First-principles data

Calculations on ZnBeO2 (I-42d) with the Bethe-Salpeter equation for an X-ray absorption spectrum (on r2SCAN's bands) yield a cross-section at the first peak of the O K edge by the Bethe-Salpeter equation of 1.46 Mb.

Calculations on ramsdellite titania with the Bethe-Salpeter equation for an X-ray absorption spectrum (on r2SCAN's bands) (remark: at one of O's 2 sites) yield a cross-section at the first peak of the O K edge by the Bethe-Salpeter equation of 2.17 Mb.

With the Bethe-Salpeter equation for an X-ray absorption spectrum (on r2SCAN's bands), we obtain for monoclinic erbium oxyhydroxide (remark: at one of O's 2 sites) a cross-section at the first peak of the O K edge by the Bethe-Salpeter equation of 1.60 Mb.

With the Bethe-Salpeter equation for an X-ray absorption spectrum (on r2SCAN's bands), we obtain for rhombohedral Al10 O16 Zn1 (R3m, #160) (remark: at one of O's 8 sites) a cross-section at the first peak of the O K edge by the Bethe-Salpeter equation of 1.44 Mb.

With the Bethe-Salpeter equation for an X-ray absorption spectrum (on r2SCAN's bands), we obtain for D-type erbium disilicate (remark: at one of O's 4 sites) a cross-section at the first peak of the O K edge by the Bethe-Salpeter equation of 1.48 Mb.

With the Bethe-Salpeter equation for an X-ray absorption spectrum (on r2SCAN's bands), we obtain for zircon dysprosium vanadate a cross-section at the first peak of the O K edge by the Bethe-Salpeter equation of 2.03 Mb.

Calculations on Ca3HgO4 (Pmmn) with the Bethe-Salpeter equation for an X-ray absorption spectrum (on r2SCAN's bands) (remark: at one of O's 3 sites) yield a cross-section at the first peak of the O K edge by the Bethe-Salpeter equation of 1.01 Mb.

Calculations on orthorhombic F1 O7 Ta3 (Cmmm, #65) (element: O, site: O2) with the Bethe-Salpeter equation for an X-ray absorption spectrum (on r2SCAN's bands) (remark: at one of O's 3 sites) yield a cross-section at the first peak of the O K edge by the Bethe-Salpeter equation of 2.82 Mb.

Calculations on Ge3Sb2O9 (P63/m) with the Bethe-Salpeter equation for an X-ray absorption spectrum (on r2SCAN's bands) (remark: at one of O's 2 sites) yield a cross-section at the first peak of the O K edge by the Bethe-Salpeter equation of 2.22 Mb.

With the Bethe-Salpeter equation for an X-ray absorption spectrum (on r2SCAN's bands), we obtain for monoclinic Sr<sub>2</sub>Zn(OH)<sub>6</sub> (strontium hexahydroxozincate) (P2<sub>1</sub>/c, #14) (element: O, site: O3) (remark: at one of O's 3 sites) a cross-section at the first peak of the O K edge by the Bethe-Salpeter equation of 2.37 Mb.

Calculations on SrBiO2Br (Cmcm) with the Bethe-Salpeter equation for an X-ray absorption spectrum (on r2SCAN's bands) yield a cross-section at the first peak of the O K edge by the Bethe-Salpeter equation of 2.37 Mb.

With the Bethe-Salpeter equation for an X-ray absorption spectrum (on r2SCAN's bands), we obtain for Ba8HfTi7O24 (I4mm) (remark: at one of O's 10 sites) a cross-section at the first peak of the O K edge by the Bethe-Salpeter equation of 1.66 Mb.